DFT results

amorphous InGaZnO4 generated with a cooling rate of 270 K/ps, Ga atom (bonded to 4 O; 2.99 Å from the defect) at interstitial H (charge +1; as a hydroxyl; nearest metals Zn at 2.5 Å, Zn at 2.5 Å, In at 2.7 Å, Ga at 3.0 Å and Ga at 3.0 Å)
functional: HSE06 on r2SCAN geometries
remark: such values missed their lab check; a learned potential made the glass
quadrupole coupling C_Q of ⁷¹Ga: -6.8 MHz